Computed values

CdAgLaCa [P4mm] was studied in DFT-r2SCAN (remark: the magnetic order is undecided), where its net magnetization equals 0.04 μ_B/atom.

Within DFT-r2SCAN, ZrOSe [P2₁3] is found to have an electronic contribution to the dielectric constant from r2SCAN of 8.27.